Simulation summary

Crystal, Space group, Case, Method, Result
orthorhombic HfO6Sn2, "Pbcn, No. 60", -, r2SCAN+rVV10, magnetization M 0.00 Bohr magnetons per atom
monoclinic O7RuY2, "Cm, No. 8", -, r2SCAN+rVV10, average volume per atom 14.3 Å³/atom
CuFeSc2O6, Ibca, -, r2SCAN+U, average volume per atom 11.1 Å³/atom
tetragonal GaGeLuMn2, "I4mm, No. 107", -, r2SCAN, largest atom-resolved magnetic moment 3.49 μ_B; magnetic polarization J 0.00 T; abs((N_↑ − N_↓)/(N_↑ + N_↓)) at E_F 0.00 %; ferromagnetic stabilization energy relative to the lowest competing magnetic order -109.4 meV per magnetic atom
monoclinic FeSi, "C2/m, No. 12", -, r2SCAN, average volume per atom 12.2 Å³/atom
GdNiO2, C2/m, -, r2SCAN+U, average volume per atom 16.1 Å³/atom
monoclinic Mg17Mn3O25V5, "Cm, No. 8", -, r2SCAN+U, formation energy from the elements -2.73 eV atom⁻¹
tetragonal SrW3, "P4/nmm, No. 129", -, r2SCAN, crystal density 10.28 g/cm^3; ΔE vs. competing phases 100 meV atom⁻¹; energy of cohesion 6.32 eV atom⁻¹; electronic DOS g(E_F) 0.45 per eV per atom
Ca3Ni5, P63/mmc, -, r2SCAN, formation energy from the elements -0.07 eV atom⁻¹
cubic C16CrHf12Zr3, "Im-3m, No. 229", -, r2SCAN, crystal density 11.10 g/cm^3; ΔE vs. competing phases 42 meV atom⁻¹; energy of cohesion 7.80 eV atom⁻¹; electronic DOS g(E_F) 0.20 per eV per atom
RuRe2O6, P321, -, r2SCAN, largest atom-resolved magnetic moment 0.15 μ_B; magnetic polarization J 0.03 T; abs((N_↑ − N_↓)/(N_↑ + N_↓)) at E_F 65 %; ferromagnetic stabilization energy relative to the lowest competing magnetic order 5 meV per magnetic atom
tetragonal BiF6Mn, "P4_2/m, No. 84", -, r2SCAN+U+rVV10, largest atom-resolved magnetic moment 3.32 μ_B; magnetic polarization J 0.00 T; ferromagnetic stabilization energy relative to the lowest competing magnetic order -3 meV per magnetic atom
In2RuO6, P212121, -, HSE06, magnetization M 0.00 Bohr magnetons per atom
tetragonal Fe2MgY, "P4mm, No. 99", -, r2SCAN, crystal density 4.60 g/cm^3; ΔE vs. competing phases 244 meV atom⁻¹; energy of cohesion 3.60 eV atom⁻¹; electronic DOS g(E_F) 0.98 per eV per atom
hexagonal B12Ru3V5, "P-6m2, No. 187", (10-14) slab, r2SCAN, γ_surf 2.61 J m-2
rhombohedral HfSe3Ti, "R-3, No. 148", -, r2SCAN+rVV10, crystal density 7.15 g/cm^3; ΔE vs. competing phases 17 meV atom⁻¹; energy of cohesion 5.38 eV atom⁻¹; electronic DOS g(E_F) 0.31 per eV per atom
orthorhombic Cs2Sb2Si, "Ibam, No. 72", -, "diffusion Monte Carlo on cohesion (with LDA's fixed nodes, against r2SCAN)", ΔE_coh (DMC − DFT) 0.03 eV atom⁻¹
cubic AlGaSc2, "Fm-3m, No. 225", -, PBEsol, magnetization M 0.00 Bohr magnetons per atom
Fe5B2P, I4/mcm, -, "r2SCAN with spin-orbit coupling, self-consistent", self-consistent r2SCAN magnetic anisotropy energy per magnetic atom 0.016 meV
rhombohedral Be6C2N2Zn, "R-3m, No. 166", -, r2SCAN, rigidity modulus 127 GPa; modulus of elasticity in tension 317 GPa
monoclinic As3Au3CuNb, "Cm, No. 8", -, r2SCAN+rVV10, ΔE vs. competing phases 44 meV atom⁻¹
trigonal BHf3N5, "P3, No. 143", -, r2SCAN, crystal density 9.01 g/cm^3; ΔE vs. competing phases 190 meV atom⁻¹; energy of cohesion 7.04 eV atom⁻¹; electronic DOS g(E_F) 0.05 per eV per atom
monoclinic BaCa2O3, "C2/m, No. 12", -, r2SCAN, average volume per atom 16.0 Å³/atom
Zr3Re3Si2B, P-62m, -, r2SCAN, bulk modulus B 221 GPa
tetragonal MnO, "I-4m2, No. 119", (100) slab, r2SCAN, γ_surf 1.12 J m-2
Cu2WO6, P42/mnm, -, r2SCAN+U, formation energy from the elements -1.18 eV atom⁻¹
monoclinic PtSi4Zr4, "C2/m, No. 12", -, r2SCAN, bulk modulus B 159 GPa
orthorhombic Bi2MgPd, "Amm2, No. 38", -, r2SCAN+rVV10, magnetization M 0.00 Bohr magnetons per atom
cubic AlMn2W, "Fm-3m, No. 225", -, r2SCAN, magnetization M 1.29 Bohr magnetons per atom
rhombohedral PuCmFe4, "R-3m, No. 166", -, r2SCAN, largest atom-resolved magnetic moment 7.25 μ_B; magnetic polarization J 0.49 T; abs((N_↑ − N_↓)/(N_↑ + N_↓)) at E_F 79 %; ferromagnetic stabilization energy relative to the lowest competing magnetic order -226 meV per magnetic atom
monoclinic As4BiCd4Tl, "P2/m, No. 10", -, r2SCAN, crystal density 7.53 g/cm^3; ΔE vs. competing phases 41 meV atom⁻¹; energy of cohesion 2.12 eV atom⁻¹; electronic DOS g(E_F) 0.04 per eV per atom
monoclinic BPd6, "C2/c, No. 15", -, "PBEsol+DMFT at 600 K with a fixed double counting, paramagnetic", "E_g (DMFT, paramagnetic) 0.0 eV; DMFT mass enhancement 1.10; DMFT electronic specific heat coefficient per formula unit 5.2 mJ/(mol K²); largest instantaneous local magnetic moment along one axis from DMFT 0.71 μ_B; max. long-lived local moment m_z (DMFT, PM phase) 0.00 μ_B"